First-principles data

| Formula | Space group | Case | Method | Remark | Result |
|---|---|---|---|---|---|
| Ag₄Cu | Pmmm | - | vdW-DF3-opt1 | - | DOS within ~0.2 eV of EF 0.258 states/eV per atom |
| Sc₄PtAu₂Zn | R3̄m | (112̄0) face, 9.4 Å slab | HSE06 | doubtful: it includes the strain energy of another functional's geometry | surface energy σ 1.25 J m-2 |
| TaMo₃Se₆Te₂ | P3m1 | - | rVV10 | - | DOS within ~0.4 eV of EF 0.283 states/eV per atom; spin polarization ratio near the Fermi energy -1.11 %; largest local magnetic moment (spin contribution) 0.151 μ_B |
| Ir₂RhCoAl₄ | R3̄m | - | r2SCAN | - | DOS within ~0.4 eV of EF 0.354 states/eV per atom |